DFT results

formula  symmetry  case  theory  static-limit frequency of the softest q = 0 optical phonon at room temperature from SCPH with a machine-learned force field [cm⁻¹]
Sr$_{16}$PdSn$_{7}$O$_{32}$  P2/m  temperature: 300  PET-OMAD, anharmonic (SCPH), static frequency at 300 K, on a structure that the potential relaxed and DFT didn't  9